compound, symmetry, case, method, remark, formation energy [eV]
PtPd12Sn3, P4/mmm, "neutral Pd vacancy (site 3 of 5), 32-atom cell, from the pure elements", PET-MAD-S 1.6+D3(BJ) (machine-learned potential), -, 1.27
hexagonal Sc-Pd-Ga compound ScPdGa, "P-6m2, No. 187", "neutral vacancy on the Sc sublattice (V_Sc), 36-atom cell, from the pure elements", HSE06, doubtful: it includes the strain energy of another functional's geometry, 3.37
Y6RhIn2, P-62m, "neutral Y-on-In antisite, 27-atom cell, from the pure elements", r2SCAN+rVV10, doubtful: it includes the strain energy of another functional's geometry, 1.64
B2 YIn, "Pm-3m, No. 221", "neutral C in an interstitial position (C_i), 32-atom cell, Y-rich", LDA, doubtful: it includes the strain energy of another functional's geometry, 0.49
trigonal Ni31Si12 (nickel silicide), "P321, No. 150", "neutral vacancy on the Ni sublattice (V_Ni) (site 2 of 8), 43-atom cell, Si-rich", PET-OMat-S (machine-learned potential), -, 0.66
Ta3V4Sn, P4/mmm, "neutral Sn-on-V antisite, 32-atom cell, from the pure elements", r2SCAN+SOC, doubtful: it includes the strain energy of another functional's geometry, 1.11
orthorhombic Ti-Nb-Sn compound Ti2NbSn, "Ama2, No. 40", "neutral vacancy on the Ti sublattice (V_Ti) (site 1 of 2), 32-atom cell, from the pure elements", SevenNet-l3i5 (machine-learned potential), -, 1.65
trigonal Mg3Y3IrAgCu, "P3, No. 143", "neutral Mg-on-Y antisite (Mg_Y), 27-atom cell, from the pure elements", r2SCAN, -, 0.88
ScCu2Al3, P6/mmm, "neutral Cu vacancy, 36-atom cell, from the pure elements", LDA, doubtful: it includes the strain energy of another functional's geometry, 0.91
trigonal Sc-Ni-Al compound ScNiAl, "P31m, No. 157", "neutral vacancy on the Ni sublattice (V_Ni) (9-fold site), 27-atom cell, from the pure elements", MACE-MPA-0 (machine-learned potential), -, 1.51
trigonal HfNbInC (hafnium niobium indium carbide), "P-3m1, No. 164", "neutral vacancy on the C sublattice (V_C) (next to 6 Nb), 32-atom cell, from the pure elements", HSE06, doubtful: it includes the strain energy of another functional's geometry, 3.27
hexagonal Hf4AuSnN2 (hafnium gold tin nitride), "P-6m2, No. 187", "neutral vacancy on the Sn sublattice (V_Sn), 32-atom cell, from the pure elements", PET-OMat-S (machine-learned potential), -, 1.68
hexagonal Sc-In-Al compound ScInAl, "P-6m2, No. 187", "neutral In-on-Al antisite (In_Al), 36-atom cell, from the pure elements", r2SCAN, -, 0.18
trigonal GaAlTeSe, "P3m1, No. 156", "neutral vacancy on the Al sublattice (V_Al) (site 3 of 4), 48-atom cell, from the pure elements", LDA, doubtful: it includes the strain energy of another functional's geometry, 2.09
trigonal W5MoN6 (tungsten molybdenum nitride), "P3m1, No. 156", "neutral vacancy on the N sublattice (V_N) (site 3 of 6), 48-atom cell, from the pure elements", MACE-MPA-0 (machine-learned potential), -, 1.92
tetragonal Ti-Nb-Al compound Ti4NbAl11, "P4mm, No. 99", "neutral vacancy on the Al sublattice (V_Al) (site 4 of 7), 64-atom cell, from the pure elements", MS0, doubtful: it includes the strain energy of another functional's geometry, 2.41